LiZr2N3 [C2/m, monoclinic]
functional: r²SCAN
computed band gap E_g: 0.92 eV

CsCrF4 [P4/mmm]
functional: r²SCAN+U
formation enthalpy: -3.11 eV per atom

HSF [I-4, tetragonal]
functional: r²SCAN+D4
net spin moment: 0.00 Bohr magnetons per atom

Cs2V4O11 [C2, monoclinic]
functional: r²SCAN+rVV10
formation enthalpy: -2.50 eV per atom